First-principles data

oxygen vacancy near the a-Al2O3/a-InGa3Zn2O8 interface, 1.9 Å into the amorphous Al2O3 from interface 1, at a site bonded to 2 Al + 1 Ga / HISS (remark: one site in one model; shallow levels aren't counted; a nearby site is lower; a lower state of another sort isn't counted; a lower structure may be missing) / Fermi-level-independent charge state in the band gap of amorphous InGa3Zn2O8: 2 e
Sn_Ga near the a-HfO2/a-InGa3Zn2O8 interface, 2.6 Å into the amorphous InGa3Zn2O8 from interface 1 / TASK (remark: one site in one model; shallow levels aren't counted) / Fermi-level-independent charge state in the band gap of amorphous InGa3Zn2O8: 1 e